Within r2SCAN + SOC, Ra2OBrF [P3m1, trigonal] is found to have a valence spin splitting of 310 meV, a conduction spin splitting of 0.00 meV and a conduction spin splitting coefficient α of 0.05 eV Å. Within r2SCAN + SOC, SrO [P63/mmc] is found to have a valence spin splitting of 0.00 meV, a valence spin splitting coefficient α of 0.00 eV Å, a conduction spin splitting of 0.00 meV and a conduction spin splitting coefficient α of 0.00 eV Å. Within r2SCAN + SOC, C12H8AgN3O5 [P-1, triclinic] is found to have a valence spin splitting of 0.00 meV, a valence spin splitting coefficient α of 0.00 eV Å, a conduction spin splitting of 0.00 meV and a conduction spin splitting coefficient α of 0.00 eV Å. K2PbThTe4 [P2/m, monoclinic] was studied in r2SCAN + SOC, where its valence spin splitting equals 0.00 meV, its valence spin splitting coefficient α equals 0.00 eV Å, its conduction spin splitting equals 0.00 meV and its conduction spin splitting coefficient α equals 0.00 eV Å. Within r2SCAN + SOC, Rb6Te2O9 [C2/c] is found to have a valence spin splitting of 0.00 meV, a valence spin splitting coefficient α of 0.00 eV Å, a conduction spin splitting of 0.00 meV and a conduction spin splitting coefficient α of 0.00 eV Å. Within r2SCAN + SOC, Na3YIn2O6 [C2/m, monoclinic] is found to have a valence spin splitting of 0.00 meV, a valence spin splitting coefficient α of 0.00 eV Å, a conduction spin splitting of 0.00 meV and a conduction spin splitting coefficient α of 0.00 eV Å. LiCaRhF6 [P-31c, trigonal] was studied in r2SCAN + SOC, where its valence spin splitting equals 0.00 meV, its valence spin splitting coefficient α equals 0.00 eV Å, its conduction spin splitting equals 0.00 meV and its conduction spin splitting coefficient α equals 0.00 eV Å. Within r2SCAN + SOC, Rb2TlMg2Br7 [I4/mmm, tetragonal] is found to have a valence spin splitting of 0.00 meV, a valence spin splitting coefficient α of 0.00 eV Å, a conduction spin splitting of 0.00 meV and a conduction spin splitting coefficient α of 0.00 eV Å. chromatite (CaCrO4) was studied in r2SCAN + SOC, where its valence spin splitting equals 0.00 meV, its valence spin splitting coefficient α equals 0.00 eV Å, its conduction spin splitting equals 0.00 meV and its conduction spin splitting coefficient α equals 0.00 eV Å. Within r2SCAN + SOC, Tl2Ca(SeO3)2 [C2/m, monoclinic] is found to have a valence spin splitting of 0.00 meV, a valence spin splitting coefficient α of 0.00 eV Å, a conduction spin splitting of 0.00 meV and a conduction spin splitting coefficient α of 0.00 eV Å. Ag2MgF8 [P21/c] was studied in r2SCAN + SOC, where its valence spin splitting equals 0.00 meV, its valence spin splitting coefficient α equals 0.00 eV Å, its conduction spin splitting equals 0.00 meV and its conduction spin splitting coefficient α equals 0.00 eV Å. Within r2SCAN + SOC, C13H10N4 [Cc, monoclinic] is found to have a valence spin splitting of 0.00 meV and a conduction spin splitting of 0.00 meV. KPN2 [I-42d, tetragonal] was studied in r2SCAN + SOC, where its valence spin splitting equals 0.00 meV, its conduction spin splitting equals 0.00 meV and its conduction spin splitting coefficient α equals 0.06 eV Å. Within r2SCAN + SOC, Bi2O3 [R-3c] is found to have a valence spin splitting of 0.00 meV, a valence spin splitting coefficient α of 0.00 eV Å, a conduction spin splitting of 0.00 meV and a conduction spin splitting coefficient α of 0.00 eV Å. Within r2SCAN + SOC, Hg3SnS2F6 [P-3m1, trigonal] is found to have a valence spin splitting of 0.00 meV, a valence spin splitting coefficient α of 0.00 eV Å, a conduction spin splitting of 0.00 meV and a conduction spin splitting coefficient α of 0.00 eV Å. Sn2GeTe3 [P-3m1, trigonal] was studied in r2SCAN + SOC, where its valence spin splitting equals 0.00 meV, its valence spin splitting coefficient α equals 0.00 eV Å, its conduction spin splitting equals 0.00 meV and its conduction spin splitting coefficient α equals 0.00 eV Å. Cs2SrPuO6 [Fm-3m] was studied in r2SCAN + SOC, where its valence spin splitting equals 0.00 meV, its valence spin splitting coefficient α equals 0.00 eV Å, its conduction spin splitting equals 0.00 meV and its conduction spin splitting coefficient α equals 0.00 eV Å. Within r2SCAN + SOC, LiAuThTe3 [Cmcm] is found to have a valence spin splitting of 0.00 meV, a valence spin splitting coefficient α of 0.00 eV Å, a conduction spin splitting of 0.00 meV and a conduction spin splitting coefficient α of 0.00 eV Å. P4S10 [P-1, triclinic] was studied in r2SCAN + SOC, where its valence spin splitting equals 0.00 meV, its valence spin splitting coefficient α equals 0.00 eV Å, its conduction spin splitting equals 0.00 meV and its conduction spin splitting coefficient α equals 0.00 eV Å. RbHgAuS2 [P2/c] was studied in r2SCAN + SOC, where its valence spin splitting equals 0.00 meV, its valence spin splitting coefficient α equals 0.00 eV Å, its conduction spin splitting equals 0.00 meV and its conduction spin splitting coefficient α equals 0.00 eV Å. C3H10BaNO9P3 [P-1] was studied in r2SCAN + SOC, where its valence spin splitting equals 0.00 meV, its valence spin splitting coefficient α equals 0.00 eV Å, its conduction spin splitting equals 0.00 meV and its conduction spin splitting coefficient α equals 0.00 eV Å. RbCaCl3 [I4/mcm, tetragonal] was studied in r2SCAN + SOC, where its valence spin splitting equals 0.00 meV, its valence spin splitting coefficient α equals 0.00 eV Å, its conduction spin splitting equals 0.00 meV and its conduction spin splitting coefficient α equals 0.00 eV Å. Within r2SCAN + SOC, Zn2ScSbO6 [R3, rhombohedral] is found to have a valence spin splitting of 17 meV, a valence spin splitting coefficient α of 0.07 eV Å and a conduction spin splitting of 0.00 meV. Within r2SCAN + SOC, Hf2FePtSb2 [I-42d, tetragonal] is found to have a valence spin splitting of 10 meV, a valence spin splitting coefficient α of 0.12 eV Å and a conduction spin splitting of 0.00 meV. BaCaSc2F10 [I4/mmm, tetragonal] was studied in r2SCAN + SOC, where its valence spin splitting equals 0.00 meV, its valence spin splitting coefficient α equals 0.00 eV Å, its conduction spin splitting equals 0.00 meV and its conduction spin splitting coefficient α equals 0.00 eV Å. Within r2SCAN + SOC, AuNpO5 [C2/m, monoclinic] is found to have a valence spin splitting of 0.00 meV, a valence spin splitting coefficient α of 0.00 eV Å, a conduction spin splitting of 0.00 meV and a conduction spin splitting coefficient α of 0.00 eV Å. Cs2TiO(P2O7) [P2_12_12_1, orthorhombic] was studied in r2SCAN + SOC, where its valence spin splitting equals 0.00 meV and its conduction spin splitting equals 0.00 meV. K2MgZrMo4O16 [C2/m, monoclinic] was studied in r2SCAN + SOC, where its valence spin splitting equals 0.00 meV, its valence spin splitting coefficient α equals 0.00 eV Å, its conduction spin splitting equals 0.00 meV and its conduction spin splitting coefficient α equals 0.00 eV Å. Within r2SCAN + SOC, Zn2GeF8 [C2/m, monoclinic] is found to have a valence spin splitting of 0.00 meV, a valence spin splitting coefficient α of 0.00 eV Å, a conduction spin splitting of 0.00 meV and a conduction spin splitting coefficient α of 0.00 eV Å. Within r2SCAN + SOC, TlSnCl3 [R-3, rhombohedral] is found to have a valence spin splitting of 0.00 meV, a valence spin splitting coefficient α of 0.00 eV Å, a conduction spin splitting of 0.00 meV and a conduction spin splitting coefficient α of 0.00 eV Å. Within r2SCAN + SOC, Y2Se2S [C2/m, monoclinic] is found to have a valence spin splitting of 0.00 meV, a valence spin splitting coefficient α of 0.00 eV Å, a conduction spin splitting of 0.00 meV and a conduction spin splitting coefficient α of 0.00 eV Å. Within r2SCAN + SOC, CaLaCuTe2Se [Cmcm, orthorhombic] is found to have a valence spin splitting of 0.00 meV, a valence spin splitting coefficient α of 0.00 eV Å, a conduction spin splitting of 0.00 meV and a conduction spin splitting coefficient α of 0.00 eV Å.